First-principles data

Within HSE03, MgMn₂S₄ in No. 227 (remark: doubtful: the run may have ended in a false, metastable or unconverged electronic or spin state) is found to have a largest atomic spin magnetic moment of 2.120 Bohr magnetons. Within PBE+U, Gd₁₂Ni₆In in No. 204 is found to have a largest atomic spin magnetic moment of 6.980 Bohr magnetons. Rb₂MgCoF₆ in No. 123 was studied in DFT-r2SCAN, where its largest atomic spin magnetic moment equals 2.730 Bohr magnetons. Ta₃MoO₈ in No. 71 (under 20 GPa) was studied in DFT-PBEsol (remark: doubtful), where its largest atomic spin magnetic moment equals 0.868 Bohr magnetons. Within DFT-r2SCAN, Ag₂MnGe₂O₆ in No. 43 is found to have a largest atomic spin magnetic moment of 4.470 Bohr magnetons. Sr₂HfMnO₆ in No. 123 was studied in DFT-r2SCAN (remark: not the ground state), where its largest atomic spin magnetic moment equals 2.924 Bohr magnetons. TiV2NbO8 in Cmmm (-1.2% biaxial strain in the (100) plane) was studied in DFT-HSE06, where its largest atomic spin magnetic moment equals 1.151 Bohr magnetons. Within PBE+U, HgCr4O7 in C2/c is found to have a largest atomic spin magnetic moment of 3.000 Bohr magnetons. Within DFT-PBEsol, Mn2SiO4 in Fd-3m (remark: not the ground state) is found to have a largest atomic spin magnetic moment of 4.368 Bohr magnetons. Experimentally, Mn2SiO4 (orthorhombic, Pnma) has an ordered moment of 5 μB (for Mn, 4.2 K). Within PBE+U, CaFe₃Ru₄O₁₂ in No. 204 is found to have a largest atomic spin magnetic moment of 3.620 Bohr magnetons. Within DFT-r2SCAN, MnCr₂O₄ in No. 216 (+1% isotropic strain within the (001) plane) is found to have a largest atomic spin magnetic moment of 3.948 Bohr magnetons. NaNiSi₂O₆ in No. 21 was studied in PBE+U, where its largest atomic spin magnetic moment equals 2.150 Bohr magnetons. Within DFT-r2SCAN, AlBiFe₂O₆ in No. 146 (lattice parameters set to TiBiFe₂O₆ values) is found to have a largest atomic spin magnetic moment of 3.976 Bohr magnetons. Na₂MnN₂ in No. 164 was studied in DFT-HSE06, where its largest atomic spin magnetic moment equals 2.885 Bohr magnetons. CrRuCoGa in No. 215 was studied in DFT-PBE, where its largest atomic spin magnetic moment equals 1.690 Bohr magnetons. Within DFT-r2SCAN, Ni5ReO8 in Cm is found to have a largest atomic spin magnetic moment of 1.660 Bohr magnetons.